crystal	symmetry	case	functional	result	observed
Er2Co7B3	P6/mmm	-	GGA-PBE	unit-cell edge length a 4.990 Å; cell length c 12.75 Å	a = 5.006 Å (298 K)
K4CrPtF12	R-3m	-	GGA-PBE	unit-cell edge length a 5.987 Å; cell length c 29.37 Å; density ρ 3.450 g/cm3; mean nearest-neighbor separation 2.143 Å; minimum first-shell coordination distance d_min of F 1.843 Å; longest center-to-vertex distance in the F coordination polyhedron 1.963 Å	-
alpha-BiFeO3	-	biaxially strained by -1.5% in the (0001) plane	GGA-PBE	unit-cell edge length a 5.534 Å; cell length c 14.18 Å; density ρ 8.287 g/cm3; mean nearest-neighbor separation 2.019 Å; minimum first-shell coordination distance d_min of Fe 1.945 Å; longest center-to-vertex distance in the Fe coordination polyhedron 2.147 Å	unstrained BiFeO3 (R3c): a = 5.571, c = 13.872 Å (ceramic, 298 K, XRD Rietveld refinement), density = 8.4 g/cm³
pilsenite (Bi4Te3)	-	biaxially strained by -3% in the (0001) plane	GGA-PBE	unit-cell edge length a 4.374 Å; cell length c 44.66 Å; density ρ 8.206 g/cm3; mean nearest-neighbor separation 3.101 Å; minimum first-shell coordination distance d_min of Te 3.082 Å; longest center-to-vertex distance in the Te coordination polyhedron 3.268 Å	unstrained Bi4Te3 (laitakarite type, R-3m): a = 4.43, c = 41.87 Å; unstrained Bi4Te3 (pilsenite, R-3m): density = 8.45 g/cm³